Calculated properties

polar orthorhombic (Pca21) HfO2 with La on 6.25% of the cation sites, Ce on 3.12% of the cation sites and compensating vacancies on 1.56% of the O sites (stress-free, one quasi-random Hf29La2CeO63 cell, uniform polarization reversal through the tetragonal structure) was studied in GGA-PBEsol (remark: the same calculation in r2SCAN+rVV10 missed its lab check; the tetragonal structure is distorted; real films switch at far lower fields), where its forward intrinsic coercive field (maximum-slope estimate from the switching path) equals 21.0 MV/cm and its theoretical intrinsic coercivity from the steepest slope of the polarization-reversal path, backward equals 8.7 MV/cm.
the polar Pca2₁ phase of HfO2 with 6.25 cat.% Y and 6.25 cat.% Nb (stress-free, one quasi-random Hf28Y2Nb2O64 cell, uniform polarization reversal through the tetragonal structure) was studied in r²SCAN+rVV10 (remark: this method missed its lab check; real films switch at far lower fields), where its forward intrinsic coercive field (maximum-slope estimate from the switching path) equals 17.3 MV/cm and its theoretical intrinsic coercivity from the steepest slope of the polarization-reversal path, backward equals 16.6 MV/cm.
polar o-HfO2 with 6.25% of the cations replaced by Mn and 3.12% of the O sites left vacant as compensation (stress-free, one quasi-random Hf30Mn2O62 cell, uniform polarization reversal through the tetragonal structure) was studied in GGA-PBEsol (remark: the same calculation in r2SCAN+rVV10 missed its lab check; real films switch at far lower fields), where its forward intrinsic coercive field (maximum-slope estimate from the switching path) equals 13.6 MV/cm and its theoretical intrinsic coercivity from the steepest slope of the polarization-reversal path, backward equals 9.9 MV/cm.
Within r²SCAN, the polar Pca2₁ phase of ZrO2 with 3.12 cat.% Gd and 3.12 cat.% Nb (stress-free, one quasi-random Zr30GdNbO64 cell, uniform polarization reversal with the polar and spacer layers swapping roles) (remark: the same calculation in r2SCAN+rVV10 missed its lab check; another path to the same state is lower; real films switch at far lower fields) is found to have a forward intrinsic coercive field (maximum-slope estimate from the switching path) of 11.8 MV/cm and a theoretical intrinsic coercivity from the steepest slope of the polarization-reversal path, backward of 11.9 MV/cm.
polar orthorhombic (Pca21) ZrO2 with uncompensated vacancies on 6.25% of the O sites (stress-free, Zr32O60 cell, uniform polarization reversal with oxygen crossing the cation planes, through Pbcm) was studied in r²SCAN (remark: the same calculation in r2SCAN+rVV10 missed its lab check; real films switch at far lower fields), where its forward intrinsic coercive field (maximum-slope estimate from the switching path) equals 11.7 MV/cm and its theoretical intrinsic coercivity from the steepest slope of the polarization-reversal path, backward equals 11.5 MV/cm.
polar orthorhombic (Pca21) Hf0.5Zr0.5O2 with Ca on 3.12% of the cation sites and compensating vacancies on 1.56% of the O sites ((001) film at -1% biaxial strain, one quasi-random Zr16Hf15CaO63 cell, uniform polarization reversal with the polar and spacer layers swapping roles) was studied in r²SCAN+rVV10 (remark: this method missed its lab check; real films switch at far lower fields), where its forward intrinsic coercive field (maximum-slope estimate from the switching path) equals 10.6 MV/cm and its theoretical intrinsic coercivity from the steepest slope of the polarization-reversal path, backward equals 9.9 MV/cm.
ZrO2 (Pca2₁) doped with Sn at 6.25% of the cation sublattice (stress-free, one quasi-random Zr30Sn2O64 cell, uniform polarization reversal with the polar and spacer layers swapping roles) was studied in GGA-PBEsol (remark: the same calculation in r2SCAN+rVV10 missed its lab check; another path to the same state is lower; real films switch at far lower fields), where its forward intrinsic coercive field (maximum-slope estimate from the switching path) equals 13.2 MV/cm and its theoretical intrinsic coercivity from the steepest slope of the polarization-reversal path, backward equals 13.3 MV/cm.
polar o-Hf0.5Zr0.5O2 with 18.8% of the cations replaced by Bi and 4.69% of the O sites left vacant as compensation (stress-free, one quasi-random Hf13Zr13Bi6O61 cell, uniform polarization reversal with the polar and spacer layers swapping roles) was studied in r²SCAN+rVV10 (remark: this method missed its lab check; includes an atom's hop to another site; real films switch at far lower fields), where its forward intrinsic coercive field (maximum-slope estimate from the switching path) equals 11.6 MV/cm and its theoretical intrinsic coercivity from the steepest slope of the polarization-reversal path, backward equals 6.6 MV/cm.
Within r²SCAN+rVV10, ZrO2 (Pca2₁) doped with Ge at 6.25% of the cation sublattice ((111) film at -1% biaxial strain, one quasi-random Zr30Ge2O64 cell, uniform polarization reversal through the tetragonal structure) (remark: this method missed its lab check; the path passes a structure below both polar states; real films switch at far lower fields) is found to have a forward intrinsic coercive field (maximum-slope estimate from the switching path) of 10.1 MV/cm and a theoretical intrinsic coercivity from the steepest slope of the polarization-reversal path, backward of 9.0 MV/cm.
the polar Pca2₁ phase of HfO2 with 3.12 cat.% Y and 3.12 cat.% Nb (stress-free, one quasi-random Hf30YNbO64 cell, uniform polarization reversal with the polar and spacer layers swapping roles) was studied in r²SCAN (remark: the same calculation in r2SCAN+rVV10 missed its lab check; another path to the same state is lower; real films switch at far lower fields), where its forward intrinsic coercive field (maximum-slope estimate from the switching path) equals 17.8 MV/cm and its theoretical intrinsic coercivity from the steepest slope of the polarization-reversal path, backward equals 15.8 MV/cm.
polar orthorhombic (Pca21) Hf0.5Zr0.5O2 with Sc on 12.5% of the cation sites and Ta on 12.5% of the cation sites (stress-free, one quasi-random Hf12Zr12Sc4Ta4O64 cell, uniform polarization reversal with oxygen crossing the cation planes, through Pbcm) was studied in DFT-LDA (remark: the same calculation in r2SCAN+rVV10 missed its lab check; real films switch at far lower fields), where its forward intrinsic coercive field (maximum-slope estimate from the switching path) equals 17.8 MV/cm and its theoretical intrinsic coercivity from the steepest slope of the polarization-reversal path, backward equals 17.0 MV/cm.
polar orthorhombic (Pca21) ZrO2 with Gd on 6.25% of the cation sites and Nb on 6.25% of the cation sites (stress-free, one quasi-random Zr28Gd2Nb2O64 cell, uniform polarization reversal through the tetragonal structure) was studied in r²SCAN+rVV10 (remark: this method missed its lab check; real films switch at far lower fields), where its forward intrinsic coercive field (maximum-slope estimate from the switching path) equals 8.2 MV/cm and its theoretical intrinsic coercivity from the steepest slope of the polarization-reversal path, backward equals 8.5 MV/cm.
polar o-ZrO2 with 6.25% of the cations replaced by Sc and 1.56% of the O sites left vacant as compensation ((001) film at -1% biaxial strain, one quasi-random Zr30Sc2O63 cell, uniform polarization reversal with oxygen crossing the cation planes, through Pbcm) was studied in GGA-PBEsol (remark: the same calculation in r2SCAN+rVV10 missed its lab check; real films switch at far lower fields), where its forward intrinsic coercive field (maximum-slope estimate from the switching path) equals 15.6 MV/cm and its theoretical intrinsic coercivity from the steepest slope of the polarization-reversal path, backward equals 16.3 MV/cm.
Within r²SCAN+rVV10, Hf0.5Zr0.5O2 (Pca2₁) doped with Si at 6.25% of the cation sublattice ((001) film at -2% biaxial strain, one quasi-random Hf15Zr15Si2O64 cell, uniform polarization reversal with oxygen crossing the cation planes, through Pbcm) (remark: this method missed its lab check; real films switch at far lower fields) is found to have a forward intrinsic coercive field (maximum-slope estimate from the switching path) of 15.8 MV/cm and a theoretical intrinsic coercivity from the steepest slope of the polarization-reversal path, backward of 16.8 MV/cm.
Within r²SCAN, polar orthorhombic (Pca21) HfO2 with Al on 6.25% of the cation sites and compensating vacancies on 1.56% of the O sites ((001) film at -1% biaxial strain, one quasi-random Hf30Al2O63 cell, uniform polarization reversal with oxygen crossing the cation planes, through Pbcm) (remark: the same calculation in r2SCAN+rVV10 missed its lab check; real films switch at far lower fields) is found to have a forward intrinsic coercive field (maximum-slope estimate from the switching path) of 19.4 MV/cm and a theoretical intrinsic coercivity from the steepest slope of the polarization-reversal path, backward of 16.1 MV/cm.
polar orthorhombic (Pca21) HfO2 with Ba on 3.12% of the cation sites and compensating vacancies on 1.56% of the O sites ((111) film at +3% biaxial strain, one quasi-random Hf31BaO63 cell, uniform polarization reversal with oxygen crossing the cation planes, through Pbcm) was studied in DFT-LDA (remark: the same calculation in r2SCAN+rVV10 missed its lab check; real films switch at far lower fields), where its forward intrinsic coercive field (maximum-slope estimate from the switching path) equals 20.8 MV/cm and its theoretical intrinsic coercivity from the steepest slope of the polarization-reversal path, backward equals 18.0 MV/cm.